compound  system  functional  remark  alloy formation energy referenced to the corresponding HfSSe and HfSTe sheets [meV per atom]
Hf4 S4 Se3 Te1  2D sheet  RPBE  doubtful: it includes the strain energy of another functional's geometry  0.142
Hf4S4Te3Se  sheet  GGA-PBE  doubtful: it includes the strain energy of another functional's geometry  1.068